TlLi₂PO₄ (I4̄2m) ([100] axis strained uniaxially by -1%) was studied in LDA+SOC, where its calculated smallest direct gap equals 3.061 eV.

YSc3In2N6 (P3m1) (+4.5% biaxial strain in the (10-10) plane) was studied in r2SCAN+D3(BJ)-ATM+SOC, where its calculated smallest direct gap equals 1.224 eV.